First-principles data

S segregated at the Σ3 (111)[1-10] symmetric tilt grain boundary in fcc Cu, one segregated atom for every 0.66 nm² of boundary
functional: DFT-r2SCAN
remark: only its sign was checked against measurements
ΔW_sep per solute atom (Rice-Wang), as-cleaved solute site, negative for embrittlement: -1.54 eV
change in work of separation per unit area (solute left in its as-cleaved position): -0.37 J/m^2

orthorhombic intermetallic Al3Ni in Pnma
functional: DFT-r2SCAN
remark: not checked against measurements
(ħω_p,a)²: 22.0 eV²
square of the intraband plasma energy along the b axis: 29.5 eV²
squared Drude plasma frequency (ħω_p)² along c: 22.5 eV²

gaseous La(CF3)2, name: bis(trifluoromethyl)lanthanum
functional: B2GP-PLYP-D3(BJ)//ωB97X-D3(BJ)
remark: not checked against measurements; the neutral has a lower form
ionisation energy (vertical): 6.11 eV
adiabatic ionisation energy to the rearranged cation: 4.26 eV
vertical electron affinity EA_v: 0.86 eV
adiabatic electron affinity EA_ad (anion undergoes rearrangement): 3.03 eV

amorphous InGaZnO4 with 6.9 OH groups/nm², Mo atom (bonded to 6 F, and to O of the surface) of intact adsorbed MoF6, θ = 0.86 nm⁻²
functional: r2SCAN on r2SCAN+rVV10 geometries
remark: one small patch, and a learned potential made the glass; the surface is metastable, as it has a lower form; at best metastable, as a reacted form is lower; a bond of the surface opens; less sure, as electrons probably drifted into a level that the hole pulls down
net Bader charge of the core-ionized molybdenum atom, core-hole charge included: 2.75 e
adsorbate Bader electron gain in the core-hole state (overstates charge transfer): 0.73